First-principles data

Compound & Method & Minimum interfacial distance [Å] & Interface dipole (ID) [eV] \\
\hline
Fm-3m Ag(111) on P2/c ScTaO4(110), fit 2 & r²SCAN+rVV10 & 2.38 & 0.434 \\